{"formula": "Cd3HgSe2Te2", "sg": "Amm2, No. 38", "xc": "PBEsol", "B_0 [GPa]": 46}
{"formula": "Ti3Ru2Pt", "sg": "P4/mmm, No. 123", "xc": "PET-OMat-S (machine-learned potential)", "B_0 [GPa]": 196}
{"formula": "Co3Pt4Cu", "sg": "P4/mmm", "xc": "MACE-MPA-0 (machine-learned potential)", "B_0 [GPa]": 221}
{"formula": "Sc6BiSb2Se3", "sg": "C2/m, No. 12", "xc": "PBEsol", "B_0 [GPa]": 78}
{"formula": "LiNbRhIn", "sg": "F-43m, No. 216", "xc": "SevenNet-l3i5 (machine-learned potential)", "B_0 [GPa]": 163}
{"formula": "Co3NiAg2Al15", "sg": "Cm, No. 8", "xc": "EAM (force field)", "remark": "doubtful: it relaxed to a cell whose proportions differ from the given one's by over 8%", "B_0 [GPa]": 98}
{"formula": "Cd4ZnHgS4Se2", "sg": "Cm, No. 8", "xc": "MACE-MPA-0 (machine-learned potential)", "B_0 [GPa]": 48}
{"formula": "CaPS3", "sg": "R-3, No. 148", "xc": "rVV10", "B_0 [GPa]": 27}
{"formula": "ordered CoSi0.5Ge1.5", "sg": "Pn-3m, No. 224", "xc": "r²SCAN", "B_0 [GPa]": 142}
{"formula": "La4CoSb2", "sg": "Cmmm, No. 65", "xc": "PBEsol", "B_0 [GPa]": 54}
{"formula": "Zr2ScIr6Co3", "sg": "C2/m", "xc": "r²SCAN", "B_0 [GPa]": 220}
{"formula": "AuAg4In", "sg": "C2/m", "xc": "PET-OMat-S (machine-learned potential)", "B_0 [GPa]": 89}